Calculated properties

When rhombohedral B₇NSb₆ [R3] is calculated with PBEsol, the lowest optical phonon at the zone centre (negative if imaginary) is 123.8 cm⁻¹, the mean electronic relative permittivity is 12.77 and the long-wavelength refractive index (mean over directions) is 3.573.

When TiTe2 [P63/mmc] is calculated with r²SCAN+rVV10, the lowest optical phonon at the zone centre (negative if imaginary) is 25.93 cm⁻¹.

We ran PET-OMAD-S (machine-learned potential) on cubic LiCu₃ intermetallic [Pm3̄m] and found that its lowest optical phonon at the zone centre (negative if imaginary) is 173.7 cm⁻¹.

We ran PET-OMat-S (machine-learned potential) on rhombohedral magnesium cadmium mercury telluride (Mg₂Cd₂HgTe₅) [R3m] ((0001) biaxial strain, ε = -2.4%) and found that its lowest optical phonon at the zone centre (negative if imaginary) is 17.71 cm⁻¹.

We ran LC-ωPBE on trigonal sodium thorium arsenide (Na₂ThAs₂) [P3̄m1] ((112̄0) biaxial strain, ε = +2.4%) and found that its lowest optical phonon at the zone centre (negative if imaginary) is 93.98 cm⁻¹.

We ran r²SCAN on tetragonal potassium strontium tin telluride (K₂SrSnTe₄) [I4̄2m] (+1.5% axial strain along [100] at fixed cross-section) and found that its lowest optical phonon at the zone centre (negative if imaginary) is 48.64 cm⁻¹, its mean electronic relative permittivity is 5.834 and its long-wavelength refractive index (mean over directions) is 2.415.

We ran HSE06 on beta-Sn [I41/amd] (-0.5% uniaxial strain along [001]) and found that its lowest optical phonon at the zone centre (negative if imaginary) is 46.78 cm⁻¹.

When tetragonal BrCl₅Cs₂Mn [I4mm] is calculated with r²SCAN, the lowest optical phonon at the zone centre (negative if imaginary) is 49.73 cm⁻¹.

When Ni3SnN [Pm-3m] (+3% biaxial strain in the (111) plane) is calculated with vdW-DF3-opt2, the lowest optical phonon at the zone centre (negative if imaginary) is -75.06 cm⁻¹.

When cubic TiOs₂Sn intermetallic [Fm3̄m] is calculated with HISS, the lowest optical phonon at the zone centre (negative if imaginary) is 193.5 cm⁻¹.

When cubic magnesium copper phosphide (MgCuP) [F4̄3m] is calculated with PBEsol, the lowest optical phonon at the zone centre (negative if imaginary) is 132.1 cm⁻¹ and the birefringence (extraordinary less ordinary index) is 0.000.

When In2MnCdF6 [Fm-3m] (on the lattice of In2MnZnF6) is calculated with PBEsol, the lowest optical phonon at the zone centre (negative if imaginary) is -101.4 cm⁻¹.

When orthorhombic BGaPSb [I2₁2₁2₁] is calculated with HSE06, the lowest optical phonon at the zone centre (negative if imaginary) is 101.3 cm⁻¹.

We ran PET-OMat-S (machine-learned potential) on orthorhombic cadmium mercury selenide (Cd₂HgSe₃) [Imm2] and found that its lowest optical phonon at the zone centre (negative if imaginary) is 27.47 cm⁻¹, its mean lattice thermal conductivity at 300 K is 1.984 W/(m K) and its mean lattice thermal conductivity at 300 K with a single isotope of each element is 1.998 W/(m K).

When cubic Cu₃Ti intermetallic [Fm3̄m] is calculated with PET-OMat-S (machine-learned potential), the lowest optical phonon at the zone centre (negative if imaginary) is 149.6 cm⁻¹.

When cubic Mg₇Sn intermetallic [Fm3̄m] is calculated with LDA, the lowest optical phonon at the zone centre (negative if imaginary) is 94.71 cm⁻¹.